First-principles data

compound	symmetry	theory	remark	result	observed
rhombohedral CrTlS2	#160	r2SCAN meta-GGA	-	largest atomic moment 2.82 μB; magnetisation 0.42 T; lead of parallel spins over the best other order 0.9 meV per magnetic atom	CrTlS2 (phase not stated): saturation moment per atom = 0.497 μB (powder, 3 K)
trigonal GdEuNaF6	#143	DFT (PBE)	-	largest atomic moment 6.68 μB; magnetisation 0.00 T; lead of parallel spins over the best other order -13 meV per magnetic atom	-
monoclinic OsMn2Li3O6	#12	r2SCAN meta-GGA	the magnetic order is undecided	largest atomic moment 3.98 μB; magnetisation 0.71 T; size of the spin polarisation at Fermi level 100 %; lead of parallel spins over the best other order -145 meV per magnetic atom	-
Li4Mn2(CN2)N2	I4/mmm	r2SCAN meta-GGA	-	largest atomic moment 3.41 μB; magnetisation 0.00 T; lead of parallel spins over the best other order -833 meV per magnetic atom	-
rhombohedral Eu6TeO12	#148	r2SCAN meta-GGA	-	largest atomic moment 5.95 μB; magnetisation 1.54 T	-
monoclinic Mn4Na4P3N	#12	r2SCAN meta-GGA	-	largest atomic moment 3.41 μB; magnetisation 0.00 T; lead of parallel spins over the best other order -573 meV per magnetic atom	-
orthorhombic VCrTe2I	#62	r2SCAN meta-GGA	-	largest atomic moment 3.33 μB; magnetisation 0.50 T; lead of parallel spins over the best other order 13.7 meV per magnetic atom	-
orthorhombic Mn3Li2S4	#50	r²SCAN+rVV10	-	largest atomic moment 4.06 μB; magnetisation 0.00 T; lead of parallel spins over the best other order -328 meV per magnetic atom	-